Simulation summary

At the HSE06 level, cubic PtCuGaMg [F-43m] shows a theoretical VBM–CBM gap of 0.00 eV.
At the HSE06 level, tetragonal Fe5Pb [P4/mmm] (magnetic ordering: ferromagnetic) shows a theoretical VBM–CBM gap of 0.00 eV.
At the HSE06 level, rhombohedral Na2BaBe2F8 [R-3m] (same cell size and shape as Na2SrBe2F8) shows a theoretical VBM–CBM gap of 9.35 eV.
According to evGW0@r2SCAN, C7H4BrNS [P21] has a theoretical VBM–CBM gap of 4.98 eV.
According to HSEsol, trigonal BiSF [P3m1] has a theoretical VBM–CBM gap of 2.06 eV.
At the r²SCAN level, orthorhombic Ba2ScBiZr2O9 [Cmmm] shows a theoretical VBM–CBM gap of 2.39 eV.
At the HSE06 level, rhombohedral Hf5ZrSe3 [R3] shows a theoretical VBM–CBM gap of 0.00 eV.
According to HSE06, hexagonal HfCuSi [P63/mmc] has a theoretical VBM–CBM gap of 0.00 eV.
At the HSE06 level, tetragonal Ba2Cu2MnO2Se2 [I4/mmm] shows a theoretical VBM–CBM gap of 0.00 eV.
According to HSE06, Cu2NiAl3 [P4/mmm] (on the lattice of Ru2NiAl3) has a theoretical VBM–CBM gap of 0.00 eV.
At the HSE06 level, Pb7Bi2 [P-31m] (-2.4% biaxial strain in the (0001) plane, other dimensions held) shows a theoretical VBM–CBM gap of 0.00 eV.
At the BEEF-vdW level, tetragonal Fe8Ag [I4/mmm] (magnetic ordering: ferromagnetic) shows a theoretical VBM–CBM gap of 0.00 eV.
According to r²SCAN, orthorhombic YGa [Cmcm] (-2% strain applied along the [100] axis) has a theoretical VBM–CBM gap of 0.00 eV.
According to r²SCAN, tetragonal NbPt5Zn2 [I4/mmm] (-3% biaxial strain parallel to (001)) has a theoretical VBM–CBM gap of 0.00 eV.
According to r²SCAN, rhombohedral CsSbCl6 [R-3m] has a theoretical VBM–CBM gap of 2.09 eV.
At the TM level, tetragonal Ta3Si [I-4] shows a theoretical VBM–CBM gap of 0.00 eV. Measurements on Ta3Si (A15, Pm-3n) find a band gap of 0 eV (a metal, no gap).